Crystal & Space group & Case & Theory & Result \\
\hline
trigonal YHfTaO$_6$ & P$\bar{3}$1c & - & SOGGA11 & cell volume per atom 13.7 A^3/atom \\
rhombohedral TiSn$_2$Te$_6$ & R$\bar{3}$ & R$\bar{3}$ site ordering, fraction of unlike pairs = 67% & r2SCAN+D3(BJ) & N(E) within ~0.4 eV of E$_F$ 0.624 states/eV per atom \\